First-principles data

clean Rh(111) surface, surface Rh atom (bonded to H and 9 Rh, and to Si of the adsorbate; 0.1 Å above the adsorbate-free surface's top heavy atom; one of 3 alike) beside reacted SiH4 (split into SiH (on Rh) and 3 × H (on Rh)), adsorbate coverage of 1.01 per nm²
functional: r2SCAN+rVV10
remark: other products may be lower
d_Rh-H: 1.78 Å
minimum Rh–Rh bond length: 2.67 Å
upper end of the Rh–Rh bond-length range: 2.76 Å
bond length between surface Rh and adsorbate Si: 2.28 Å